[PBEsol] WAlN2 (P3m1), -1.2% biaxial strain in the (0001) plane: mean atomic volume = 10.9 Å³/atom
[LDA] LiRhAl₂ (Fm3̄m), on the lattice of LiRhGa2: DOS within ~0.2 eV of EF = 0.379 states/eV per atom, mean magnitude of the group velocity on the Fermi surface = 8.012 10⁵ m/s
[PBEsol] GeSi₂ (Imm2), at 0.5 GPa: maximum distance from Si to its first-shell neighbors = 2.403 angstrom, volume change = -0.570 %
[PET-OMat-S (machine-learned potential)] InGa₂AuSb₄ (Pmm2): mean atomic volume = 31.5 Å³/atom
[GFN1-xTB (tight binding)] Al₈P₃NAs₄ (R3m): softest optical mode frequency at q = 0 (negative if unstable) = 43.10 1/cm
[PET-OMAD-S (machine-learned potential)] Sb2TaNbS8, sheet, -0.5% biaxial strain in its plane: softest optical mode frequency at q = 0 (negative if unstable) = 30.31 1/cm
[PBEsol] HfTiSi2 (Cmmm), at 20 GPa: maximum distance from Si to its first-shell neighbors = 2.838 angstrom, volume change = -11.14 %
[PBE] Cd₄Zn₂Se₃Te₃ (Cm), -1.2% uniaxial strain along [010]: calculated smallest direct gap = 0.414 eV
[MACE-MPA-0 (machine-learned potential)] MnMoP2 (P-6m2), at 3 GPa: mean atomic volume = 13.2 Å³/atom
[HSE06@PBE] PbZrO3 (P4mm): calculated smallest direct gap = 3.737 eV
[PBE] PbGeS₄ (Cmmm): softest optical mode frequency at q = 0 (negative if unstable) = -120.3 1/cm
[PBE] Li₇TaO₆ (R3), +1.5% uniaxial strain along [1-100]: calculated smallest direct gap = 4.655 eV
[HSE06@PBE] InGaAlN₃ (Cmc2₁), +1% biaxial strain in the (010) plane: calculated E_gap = 2.53 eV
[r2SCAN+rVV10] W7Ta (C2/m) (remark: doubtful: it includes the strain energy of another functional's geometry): enthalpy of formation = -0.06 eV per atom
[WC] CuInSn (I4mm), at 2 GPa (remark: doubtful): DOS within ~0.2 eV of EF = 0.483 states/eV per atom, mean magnitude of the group velocity on the Fermi surface = 9.448 10⁵ m/s
[r²SCAN] MgSnO2 (Imma), Imma order: a = 5.468 angstrom, lattice constant b = 5.527 angstrom, lattice parameter c = 8.986 angstrom, mass density = 4.281 g/cm3, average nearest-neighbor distance ⟨dNN⟩ = 2.043 angstrom
[PBEsol] Zr₂CoNiIn (Cmmm), -0.75% biaxial strain in the (001) plane: mean atomic volume = 16.5 Å³/atom
[PET-OMat-S+D3(BJ) (machine-learned potential)] In₆Se₅S (Cm): enthalpy of formation = -0.51 eV per atom
[SevenNet-0 (machine-learned potential)] InAlPSb (R3m): softest optical mode frequency at q = 0 (negative if unstable) = 62.64 1/cm
[r²SCAN] Ge₂VBiS₅ (P3m1): maximum local spin moment = 1.964 μB
[PET-OMAD-S (machine-learned potential)] Hg₃S₂Se (P3m1): softest optical mode frequency at q = 0 (negative if unstable) = 18.97 1/cm
[PBE+D3(BJ)] Bi₂SeTe₂ (R3̄m): mass density = 7.879 g/cm3, average nearest-neighbor distance ⟨dNN⟩ = 3.058 angstrom, a = 4.299 angstrom, lattice parameter c = 29.72 angstrom, average of the 6 shortest interatomic distances from the Bi site = 3.068 angstrom; vs experimental value: density = 7.5 g/cm³ (kawazulite), a = 4.28, c = 29.86 Å (tetradymite type, hexagonal axes)
[PET-OMat-S (machine-learned potential)] NdGa3 (Pm-3m), -1.6% biaxial strain in the (001) plane: mean atomic volume = 21.1 Å³/atom
[PBE+D3(BJ)] BiNbSe₄ (P2/m): DOS within ~0.2 eV of EF = 0.203 states/eV per atom